r²SCAN predicts that an O atom (bonded to 2 In and 2 Zn; 2.96 Å from the defect) at interstitial H (charge -1; as H on metal; nearest metals Zn at 1.7 Å, In at 1.8 Å, In at 3.1 Å, Zn at 3.1 Å and In at 3.3 Å) in amorphous In-Zn mixed oxide with a molar In-to-Zn ratio of 1:1 (remark: not checked against measurements; a learned potential made the glass; usually not the lowest form at this charge; includes a lasting rearrangement of the glass; without the cell's charged background, about 0.2 eV higher per unit of positive charge; with the core hole its sign may differ) has an initial-state O 1s core-level binding energy shift relative to the O average in the defect-free film of -0.23 eV and an initial-state ΔBE(O 1s) vs. the same atom without the defect of 0.06 eV.
r²SCAN predicts that an O atom (bonded to 3 Ga; 2.87 Å from the defect) (the lower in shift of 2 such) at an O vacancy (charge 0; the missing O was bonded to 2 In and 1 Ga; nearest metals Ga at 1.6 Å, In at 1.9 Å, In at 2.4 Å, Ga at 3.0 Å and Ga at 3.4 Å) in amorphous In-Ga oxide (In:Ga = 1:2) (remark: not checked against measurements; a learned potential made the glass; with the core hole its sign may differ) has an initial-state O 1s core-level binding energy shift relative to the O average in the defect-free film of 0.07 eV and an initial-state ΔBE(O 1s) vs. the same atom without the defect of -0.10 eV.
r²SCAN gives an O atom (bonded to 2 In, 1 Ga and 1 Zn; 3.05 Å from the defect) at interstitial H (charge -1; as H on metal; nearest metals Zn at 1.6 Å, In at 1.9 Å, Zn at 2.9 Å, In at 3.1 Å and Ga at 3.2 Å) in melt-quenched amorphous InGaZnO₄ (quench rate 270 K/ps) (remark: not checked against measurements; a learned potential made the glass; usually not the lowest form at this charge; without the cell's charged background, about 0.2 eV higher per unit of positive charge; with the core hole its sign may differ) an initial-state O 1s core-level binding energy shift relative to the O average in the defect-free film of 0.15 eV and an initial-state ΔBE(O 1s) vs. the same atom without the defect of -0.19 eV.
r²SCAN gives an O atom (bonded to 1 In and 3 Zn; 3.16 Å from the defect) at an O vacancy (charge +2; the missing O was bonded to 3 In and 1 Zn; nearest metals In at 2.4 Å, Zn at 2.5 Å, In at 2.6 Å, In at 2.6 Å and In at 3.4 Å) in amorphous In-Ga-Zn oxide (In:Ga:Zn = 2:1:1) (remark: not checked against measurements; a learned potential made the glass; without the cell's charged background, about 0.2 eV higher per unit of positive charge; with the core hole its sign may differ) an initial-state O 1s core-level binding energy shift relative to the O average in the defect-free film of 0.38 eV and an initial-state ΔBE(O 1s) vs. the same atom without the defect of -0.12 eV.
r²SCAN gives an O atom (bonded to 2 In and 1 Ga; 2.85 Å from the defect) at an O vacancy (charge +2; the missing O was bonded to 2 In and 1 Ga; nearest metals In at 2.1 Å, In at 2.7 Å, Ga at 3.0 Å, Ga at 3.1 Å and Ga at 3.2 Å) in amorphous In-Ga oxide (In:Ga = 1:1) (remark: not checked against measurements; a learned potential made the glass; includes a lasting rearrangement of the glass; without the cell's charged background, about 0.2 eV higher per unit of positive charge; with the core hole its sign may differ) an initial-state O 1s core-level binding energy shift relative to the O average in the defect-free film of 0.03 eV and an initial-state ΔBE(O 1s) vs. the same atom without the defect of -0.23 eV.
r²SCAN gives an O atom (bonded to 2 In, 1 Ga and 1 Zn; 3.19 Å from the defect) at interstitial H (charge -1; as a hydroxyl; nearest metals Zn at 2.4 Å, Zn at 2.5 Å, In at 2.6 Å, In at 2.6 Å and In at 2.7 Å) in amorphous InGaZnO_x (In/Ga/Zn molar ratio 2/1/3) (remark: not checked against measurements; a learned potential made the glass; metals trap two of the electrons, and in HSE06 such forms are almost never as stable as charge +1; includes a lasting rearrangement of the glass; without the cell's charged background, about 0.2 eV higher per unit of positive charge; with the core hole its sign may differ) an initial-state O 1s core-level binding energy shift relative to the O average in the defect-free film of 0.26 eV and an initial-state ΔBE(O 1s) vs. the same atom without the defect of 0.11 eV.
r²SCAN predicts that an O atom (bonded to 4 In; to 3 In without the defect; 3.36 Å from the defect) at interstitial H (charge -1; as a hydroxyl; nearest metals In at 2.2 Å, In at 2.4 Å, In at 2.5 Å, In at 3.0 Å and In at 3.4 Å) in amorphous form of In₂O₃ (remark: not checked against measurements; a learned potential made the glass; it may ionize in a larger cell; metals trap two of the electrons, and in HSE06 such forms are almost never as stable as charge +1; without the cell's charged background, about 0.2 eV higher per unit of positive charge; with the core hole its sign may differ) has an initial-state O 1s core-level binding energy shift relative to the O average in the defect-free film of 0.02 eV and an initial-state ΔBE(O 1s) vs. the same atom without the defect of 0.10 eV.
r²SCAN gives an O atom (bonded to 2 In and 1 Ga; to 3 In and 1 Ga without the defect; 1.49 Å from the defect) at interstitial H (charge -1; as a hydroxyl; nearest metals Ga at 2.4 Å, In at 2.5 Å, Ga at 2.6 Å, In at 2.6 Å and In at 2.7 Å) in amorphous In-Ga mixed oxide with a molar In-to-Ga ratio of 2:1 (remark: not checked against measurements; a learned potential made the glass; metals trap two of the electrons, and in HSE06 such forms are almost never as stable as charge +1; without the cell's charged background, about 0.2 eV higher per unit of positive charge; with the core hole its sign may differ) an initial-state O 1s core-level binding energy shift relative to the O average in the defect-free film of -0.17 eV and an initial-state ΔBE(O 1s) vs. the same atom without the defect of -0.23 eV.
r²SCAN predicts that an O atom (bonded to 2 Ga and 1 Zn; 3.77 Å from the defect) at interstitial H (charge -1; as H on metal; nearest metals Zn at 1.7 Å, Zn at 1.8 Å, Ga at 2.5 Å, Zn at 3.1 Å and Ga at 3.3 Å) in amorphous Ga-Zn mixed oxide with a molar Ga-to-Zn ratio of 1:1 (remark: not checked against measurements; a learned potential made the glass; usually not the lowest form at this charge; without the cell's charged background, about 0.2 eV higher per unit of positive charge; with the core hole its sign may differ) has an initial-state O 1s core-level binding energy shift relative to the O average in the defect-free film of -0.61 eV and an initial-state ΔBE(O 1s) vs. the same atom without the defect of 0.04 eV.
r²SCAN predicts that an O atom (bonded to 4 Zn; to 5 Zn without the defect; 3.97 Å from the defect) at interstitial H (charge -1; as a hydroxyl; nearest metals Zn at 2.3 Å, Zn at 2.3 Å, Zn at 2.6 Å, Zn at 2.7 Å and Zn at 2.9 Å) in amorphous In-Zn mixed oxide with a molar In-to-Zn ratio of 1:5 (remark: not checked against measurements; a learned potential made the glass; it may ionize in a larger cell; metals trap two of the electrons, and in HSE06 such forms are almost never as stable as charge +1; without the cell's charged background, about 0.2 eV higher per unit of positive charge; with the core hole its sign may differ) has an initial-state O 1s core-level binding energy shift relative to the O average in the defect-free film of -0.70 eV and an initial-state ΔBE(O 1s) vs. the same atom without the defect of 0.08 eV.
r²SCAN gives an O atom (bonded to 2 In and 2 Zn; 3.33 Å from the defect) at an O vacancy holding one H (charge -1; as H on metal; the missing O was bonded to 4 Zn; nearest metals Zn at 1.3 Å, Zn at 1.7 Å, Zn at 1.7 Å, Zn at 2.8 Å and In at 3.3 Å) in amorphous In-Zn oxide (In:Zn = 1:3) (remark: not checked against measurements; a learned potential made the glass; it may ionize in a larger cell; metals trap two of the electrons, and in HSE06 such forms are almost never as stable as charge +1; includes a lasting rearrangement of the glass; without the cell's charged background, about 0.2 eV higher per unit of positive charge; with the core hole its sign may differ) an initial-state O 1s core-level binding energy shift relative to the O average in the defect-free film of -0.03 eV and an initial-state ΔBE(O 1s) vs. the same atom without the defect of -0.03 eV.
r²SCAN predicts that an O atom (bonded to 3 In; to 4 In without the defect; 3.23 Å from the defect) at interstitial H (charge +1; as a hydroxyl; nearest metals Ga at 2.4 Å, In at 2.5 Å, Ga at 2.5 Å, In at 2.6 Å and In at 3.3 Å) in amorphous In-Ga oxide (In:Ga = 3:1) (remark: not checked against measurements; a learned potential made the glass; without the cell's charged background, about 0.2 eV higher per unit of positive charge; with the core hole its sign may differ) has an initial-state O 1s core-level binding energy shift relative to the O average in the defect-free film of -0.17 eV and an initial-state ΔBE(O 1s) vs. the same atom without the defect of -0.10 eV.
r²SCAN gives an O atom (bonded to 1 Ga and 2 Zn; 3.10 Å from the defect) at an O vacancy (charge +2; the missing O was bonded to 1 In, 1 Ga and 2 Zn; nearest metals Zn at 1.7 Å, In at 2.3 Å, Ga at 2.5 Å, Zn at 3.1 Å and Zn at 3.3 Å) in amorphous InGaZnO_x (In/Ga/Zn molar ratio 1/1/2) (remark: not checked against measurements; a learned potential made the glass; includes a lasting rearrangement of the glass; without the cell's charged background, about 0.2 eV higher per unit of positive charge; with the core hole its sign may differ) an initial-state O 1s core-level binding energy shift relative to the O average in the defect-free film of -0.41 eV and an initial-state ΔBE(O 1s) vs. the same atom without the defect of 0.27 eV.
r²SCAN predicts that an O atom (neighbours Zn at 1.99 Å (which has 5 O), Zn at 2.00 Å (4 O), Zn at 2.01 Å (4 O), In at 2.15 Å (5 O); 2.54 Å from the defect) at interstitial H (charge -1; as H on metal; nearest metals Zn at 1.6 Å, Zn at 1.8 Å, Zn at 2.3 Å, Zn at 3.1 Å and In at 3.3 Å) in amorphous In-Zn mixed oxide with a molar In-to-Zn ratio of 1:2 (remark: not checked against measurements; a learned potential made the glass; usually not the lowest form at this charge; includes a lasting rearrangement of the glass; without the cell's charged background, about 0.2 eV higher per unit of positive charge; with the core hole its sign may differ) has an initial-state O 1s core-level binding energy shift relative to the O average in the defect-free film of -0.40 eV and an initial-state ΔBE(O 1s) vs. the same atom without the defect of -0.47 eV.
r²SCAN predicts that an O atom (bonded to 1 Ga and 3 Zn; 2.69 Å from the defect) at an O vacancy (charge +2; the missing O was bonded to 3 Ga and 1 Zn; nearest metals Ga at 2.1 Å, Ga at 2.3 Å, Ga at 2.8 Å, Zn at 2.9 Å and Ga at 3.1 Å) in amorphous Ga-Zn oxide (Ga:Zn = 5:1) (remark: not checked against measurements; a learned potential made the glass; includes a lasting rearrangement of the glass; without the cell's charged background, about 0.2 eV higher per unit of positive charge; with the core hole its sign may differ) has an initial-state O 1s core-level binding energy shift relative to the O average in the defect-free film of 0.05 eV and an initial-state ΔBE(O 1s) vs. the same atom without the defect of 0.27 eV.
r²SCAN predicts that an O atom (bonded to 2 Ga and 2 Zn; 3.30 Å from the defect) at an O vacancy holding two H (charge 0; as two H on metals; the missing O was bonded to 2 In and 1 Ga; nearest metals In at 1.8 Å, Ga at 1.8 Å, In at 2.3 Å, Ga at 3.1 Å and Ga at 3.2 Å) in amorphous InGaZnO_x (In/Ga/Zn molar ratio 1/3/2) (remark: not checked against measurements; a learned potential made the glass; with the core hole its sign may differ) has an initial-state O 1s core-level binding energy shift relative to the O average in the defect-free film of 0.63 eV and an initial-state ΔBE(O 1s) vs. the same atom without the defect of -0.06 eV.
r²SCAN predicts that an O atom (bonded to 3 In and 1 Zn; 3.31 Å from the defect) at an O vacancy (charge 0; the missing O was bonded to 4 In; nearest metals In at 2.2 Å, In at 2.2 Å, In at 2.4 Å, In at 2.4 Å and In at 3.1 Å) in amorphous In-Ga-Zn oxide (In:Ga:Zn = 4:2:3) (remark: not checked against measurements; a learned potential made the glass; with the core hole its sign may differ) has an initial-state O 1s core-level binding energy shift relative to the O average in the defect-free film of 0.34 eV and an initial-state ΔBE(O 1s) vs. the same atom without the defect of 0.19 eV.
r²SCAN predicts that an O atom (bonded to 3 In and 1 Zn; 3.87 Å from the defect) at an O vacancy holding two H (charge +2; as one H on metal and a hydroxyl; the missing O was bonded to 1 In and 3 Zn; nearest metals In at 2.0 Å, Zn at 2.1 Å, Zn at 2.3 Å, Zn at 2.8 Å and Zn at 3.1 Å) in amorphous InGaZnO_x (In/Ga/Zn molar ratio 3/1/1) (remark: not checked against measurements; a learned potential made the glass; without the cell's charged background, about 0.2 eV higher per unit of positive charge; with the core hole its sign may differ) has an initial-state O 1s core-level binding energy shift relative to the O average in the defect-free film of 0.54 eV and an initial-state ΔBE(O 1s) vs. the same atom without the defect of 0.04 eV.
r²SCAN predicts that an O atom (bonded to 1 In and 2 Ga; 2.95 Å from the defect) at an O vacancy (charge 0; the missing O was bonded to 2 In, 1 Ga and 1 Zn; nearest metals Ga at 1.8 Å, In at 2.1 Å, In at 2.1 Å, Zn at 2.5 Å and Ga at 3.5 Å) in amorphous In-Ga-Zn oxide (In:Ga:Zn = 5:1:3) (remark: not checked against measurements; a learned potential made the glass; with the core hole its sign may differ) has an initial-state O 1s core-level binding energy shift relative to the O average in the defect-free film of 0.33 eV and an initial-state ΔBE(O 1s) vs. the same atom without the defect of -0.20 eV.
r²SCAN predicts that an O atom (bonded to 3 Ga; 3.95 Å from the defect) (the lower in shift of 2 such) at an O vacancy holding one H (charge +1; as H on metal; the missing O was bonded to 4 Ga; nearest metals Ga at 1.8 Å, Ga at 2.1 Å, Ga at 2.2 Å, Ga at 2.3 Å and Ga at 3.4 Å) in amorphous form of Ga₂O₃ (remark: not checked against measurements; a learned potential made the glass; without the cell's charged background, about 0.2 eV higher per unit of positive charge; with the core hole its sign may differ) has an initial-state O 1s core-level binding energy shift relative to the O average in the defect-free film of 0.42 eV and an initial-state ΔBE(O 1s) vs. the same atom without the defect of 0.04 eV.
r²SCAN gives an O atom (bonded to 1 In, 1 Ga and 1 Zn; 2.78 Å from the defect) at interstitial H (charge -1; as H on metal; nearest metals Ga at 1.6 Å, Ga at 2.4 Å, Zn at 2.5 Å, Zn at 3.0 Å and In at 3.5 Å) in amorphous In-Ga-Zn oxide (In:Ga:Zn = 2:2:1) (remark: not checked against measurements; a learned potential made the glass; usually not the lowest form at this charge; includes a lasting rearrangement of the glass; without the cell's charged background, about 0.2 eV higher per unit of positive charge; with the core hole its sign may differ) an initial-state O 1s core-level binding energy shift relative to the O average in the defect-free film of 0.37 eV and an initial-state ΔBE(O 1s) vs. the same atom without the defect of -0.02 eV.
r²SCAN gives an O atom (bonded to 2 In and 1 Ga; 3.80 Å from the defect) at an O vacancy holding one H (charge -1; as H on metal; the missing O was bonded to 1 In, 2 Ga and 1 Zn; nearest metals Ga at 1.8 Å, In at 2.0 Å, In at 2.2 Å, Zn at 2.5 Å and In at 3.2 Å) in amorphous InGaZnO_x (In/Ga/Zn molar ratio 1/2/1) (remark: not checked against measurements; a learned potential made the glass; the structure isn't a minimum in HSE06; metals trap two of the electrons, and in HSE06 such forms are almost never as stable as charge +1; without the cell's charged background, about 0.2 eV higher per unit of positive charge; with the core hole its sign may differ) an initial-state O 1s core-level binding energy shift relative to the O average in the defect-free film of -0.34 eV and an initial-state ΔBE(O 1s) vs. the same atom without the defect of -0.05 eV.
r²SCAN gives an O atom (neighbours Zn at 1.95 Å (which has 4 O), In at 2.04 Å (5 O), In at 2.08 Å (5 O); 3.53 Å from the defect) at an O vacancy holding one H (charge -1; as H on metal; the missing O was bonded to 1 In, 1 Ga and 2 Zn; nearest metals Zn at 1.9 Å, Ga at 1.9 Å, Zn at 2.4 Å, In at 3.2 Å and Ga at 3.4 Å) in amorphous In-Ga-Zn oxide (In:Ga:Zn = 3:1:2) (remark: not checked against measurements; a learned potential made the glass; it may ionize in a larger cell; metals trap two of the electrons, and in HSE06 such forms are almost never as stable as charge +1; without the cell's charged background, about 0.2 eV higher per unit of positive charge; with the core hole its sign may differ) an initial-state O 1s core-level binding energy shift relative to the O average in the defect-free film of -0.54 eV and an initial-state ΔBE(O 1s) vs. the same atom without the defect of -0.75 eV.
r²SCAN predicts that an O atom (bonded to 1 In, 1 Ga and 1 Zn; 2.66 Å from the defect) at interstitial H (charge -1; as a hydroxyl; nearest metals Ga at 2.5 Å, Ga at 2.6 Å, Zn at 2.7 Å, Zn at 2.7 Å and Zn at 3.0 Å) in amorphous InGaZnO_x (In/Ga/Zn molar ratio 2/1/2) (remark: not checked against measurements; a learned potential made the glass; it may ionize in a larger cell; metals trap two of the electrons, and in HSE06 such forms are almost never as stable as charge +1; includes a lasting rearrangement of the glass; without the cell's charged background, about 0.2 eV higher per unit of positive charge; with the core hole its sign may differ) has an initial-state O 1s core-level binding energy shift relative to the O average in the defect-free film of -0.09 eV and an initial-state ΔBE(O 1s) vs. the same atom without the defect of 0.04 eV.
r²SCAN predicts that an O atom (bonded to 4 Zn; 3.39 Å from the defect) at interstitial H (charge -1; as a hydroxyl; nearest metals Zn at 2.4 Å, Zn at 2.4 Å, Zn at 2.6 Å, Zn at 2.6 Å and Zn at 2.7 Å) in amorphous Ga-Zn mixed oxide with a molar Ga-to-Zn ratio of 1:5 (remark: not checked against measurements; a learned potential made the glass; metals trap two of the electrons, and in HSE06 such forms are almost never as stable as charge +1; includes a lasting rearrangement of the glass; without the cell's charged background, about 0.2 eV higher per unit of positive charge; with the core hole its sign may differ) has an initial-state O 1s core-level binding energy shift relative to the O average in the defect-free film of 0.12 eV and an initial-state ΔBE(O 1s) vs. the same atom without the defect of 0.25 eV.
r²SCAN predicts that an O atom (bonded to 3 Zn; 1.65 Å from the defect) at interstitial H (charge +1; as a hydroxyl; nearest metals Zn at 2.4 Å, Ga at 2.5 Å, Zn at 2.6 Å, Zn at 2.8 Å and Zn at 2.9 Å) in amorphous InGaZnO_x (In/Ga/Zn molar ratio 1/3/6) (remark: not checked against measurements; a learned potential made the glass; without the cell's charged background, about 0.2 eV higher per unit of positive charge; with the core hole its sign may differ) has an initial-state O 1s core-level binding energy shift relative to the O average in the defect-free film of 0.15 eV and an initial-state ΔBE(O 1s) vs. the same atom without the defect of 0.64 eV.